First-principles data

| formula | system | theory | remark | result |
|---|---|---|---|---|
| aqueous cleavage of the Al-F bond of [AlF(H2O)4-F]⁺ by F⁻ | with 3 extra explicit water molecules and 1 M etchant, route where the new group first attaches to the metal | DLPNO-CCSD(T)/CBS//B3LYP-D4 plus ωB97M-V/SMD solvation | this method missed its lab check; ωB97M-V's barriers on metals are below measured ones | Gibbs energy barrier at 25 °C (largest rise from the reactants or any minimum reached first) 68.2 kJ/mol; log10 of the Eyring rate per bond in s⁻¹ (25 °C, 1 mol/L of etchant) 0.8 |
| CHNH2* → CNH2* + H* on Al/Sc-terminated Al3Sc(111) | - | RPBE//rev-vdW-DF2 | - | activation barrier from the adsorbed reactant 1.26 eV |
| H/Pt(111) with 7.5 H atoms nm⁻² adsorbed on the originally clean surface | in-plane supercell area: 0.80 nm2 | RPBE//r²SCAN+rVV10 | r2SCAN+rVV10 missed its lab check on level shifts; r2SCAN+rVV10's magnetism here may be an artefact | work function 5.26 eV; change in work function from the unmodified surface -0.24 eV |
| the gas-phase ion-pair formation e⁻ + SnH2F2 → SnHF2⁺ + H⁻ + e⁻ | - | r²SCAN-D4//ωB97X-D3(BJ) | not checked against measurements | thermochemical threshold energy at 0 K 11.28 eV |
| metal-insulator-metal stack (amorphous HfO2, TiN(001) electrodes, O excess of 5.2 atoms/nm²) | O atom (bonded to 4 Hf at 2.19 to 2.32 Å; 3.4 Å from the defect's centre; 4.9 Å into the amorphous HfO2 from the electrode's outer plane) at N on O's site (2.1 Å into the amorphous HfO2 from the electrode's outer plane) in a stack | r²SCAN ΔSCF | atoms' shifts narrowly missed their lab check; one small model of the interface; the stack has a lower, rebuilt form | core-level O 1s binding-energy shift (relative to the same atom without the defect) -0.14 eV |
| bare Cu(100) | ordered monolayer of the phosphonic acid C10H6F17O3P (R-PO(OH)2 → RPO3* + H2, R = 1H,1H,2H,2H-perfluorodecyl) | optB88-vdW on rev-vdW-DF2 geometries | not checked against measurements; a small difference, which magnifies errors | reaction energy per added molecule (on going from 2.25 to 2.63 per nm², negative if favourable) -3.2 eV; reaction energy per added molecule (on going from 2.63 to 3.16 per nm², negative if favourable) -2.7 eV |
| Σ11 (113) symmetrical tilt grain boundary with a [1-10] tilt axis in body-centered cubic iron | - | PBEsol | the same calculation in r2SCAN missed its lab check | grain boundary energy 1.779 J/m² |
| reaction Ti(N(CH3)2)(Cp)* → Ti(N(CH3)2)* + (Cp)* on Al-terminated Al3Ti(110) | - | RPBE//rev-vdW-DF2 | this method puts whole depositions too far uphill; the program warned about an electronic state | reaction energy (each species adsorbed separately) 1.36 eV |